Sc2NiGa (space group P4/mmm) was studied in r2SCAN-L, where its mean density of states in a window of roughly ±0.2 eV centred on EF equals 0.595 states/eV per atom and its ⟨vF⟩ equals 3.916 10⁵ m/s.